We ran HSE06 hybrid DFT on a (11-20)-oriented surface of 2H delafossite silver cobaltite (AgCoO2-terminated, with AgCoO2 beneath, from the bulk band edges) and found that its electron affinity is 3.31 eV.

When the (20-1) surface of Y2PdSi2 (C2/m) (ending in Y over Si, Y and Si) is calculated with r2SCAN meta-GGA, the surface energy is 1.09 J/m².